Calculated properties

## splitting of adsorbed RuF into ruthenium and fluorine adatoms on the (0001) face of ruthenium already covered with 5.9 iodine atoms per square nanometer, in-plane cell area 1.02 nm²
rev-vdW-DF2 results
remark: this method missed its lab check on clean surfaces' barriers; the barrier may be too high, as the path starts above the reactants' lowest state
activation barrier from the adsorbed reactant: 0.55 eV
reverse activation barrier from the separately adsorbed products: 0.55 eV
energy of the transition state less that on the clean surface, both relative to the gas: 0.26 eV

## surface reaction HCN_ads → CN_ads + H_ads on single-crystal Rh(111)
optB88-vdW//rev-vdW-DF2 results
remark: the same calculation in rev-vdW-DF2 missed its lab check
activation barrier from the adsorbed reactant: 0.88 eV
energy of the transition state relative to the gas-phase reactant: -0.53 eV

## reaction Ta(N(CH3)2)2(NH)* → Ta(N(CH3)2)(NH)* + N(CH3)2* on N-terminated ε-TaN(10-11)
rev-vdW-DF2 results
remark: this method missed its lab check
activation barrier from the adsorbed reactant: 1.14 eV

## CH3N* → CH2N* + H* on Co/Si-terminated CoSi(100)
RPBE//rev-vdW-DF2 results
activation barrier from the adsorbed reactant: 0.78 eV

## cyclo[C(CHCH)CHCHCHCH]* → cyclo[C(CHC)CHCHCHCH]* + H* on Mo(110)
r²SCAN+rVV10//rev-vdW-DF2 results
remark: the same calculation in rev-vdW-DF2 missed its lab check
activation barrier from the adsorbed reactant: 0.71 eV

## SiHCH3* fragmentation step giving CH3* + SiH* on an W(110) slab
RPBE//rev-vdW-DF2 results
activation barrier from the adsorbed reactant: 1.24 eV

## BN(a) → B(a) + N(a) dissociation step on the Ni/Si-terminated NiSi(111) facet
optB88-vdW//rev-vdW-DF2 results
remark: the same calculation in rev-vdW-DF2 missed its lab check; the barrier may be far too high, as the path may not begin at the reactant's lowest pose
activation barrier from the adsorbed reactant: 1.63 eV

## conversion of cyclo[C(CH2CH3)(SiI3)CHCHCHCH]* to cyclo[C(CH2CH3)(SiI2)CHCHCHCH]* + I* over IrSi(011) (Si-terminated, axes chosen so that b < a < c)
RPBE//rev-vdW-DF2 results
activation barrier from the adsorbed reactant: 0.98 eV
energy of the transition state relative to the gas-phase reactant: 0.91 eV

## the reaction CH3O* → CH3* + O* on Al-terminated θ-CuAl2(001)
rev-vdW-DF2 results
remark: this method missed its lab check
activation barrier from the adsorbed reactant: 1.13 eV

## MoSi2(110) surface step (CH3)3CNH2(a) → (CH3)3CNH(a) + H(a) (tetragonal phase, Mo/Si-terminated)
RPBE//rev-vdW-DF2 results
activation barrier from the adsorbed reactant: 1.59 eV
energy of the transition state relative to the gas-phase reactant: 1.17 eV

## TiF4* → TiF3* + F* on Si-terminated C54-TiSi2(111) with 17.6 Ti/nm² preadsorbed, in-plane cell area 1.36 nm²
rev-vdW-DF2 results
remark: this method missed its lab check on clean surfaces' barriers; the program warned about an electronic state; the saddle has no imaginary mode on a rigid slab
activation barrier from the adsorbed reactant: 0.12 eV

## the reaction Ir(CH3NC(CH3)NCH2)(CO)2* → Ir(CO)2* + CH3NC(CH3)NCH2* on Al/Ir-terminated IrAl(110)
r²SCAN+rVV10//rev-vdW-DF2 results
remark: the same calculation in rev-vdW-DF2 missed its lab check
activation barrier from the adsorbed reactant: 0.56 eV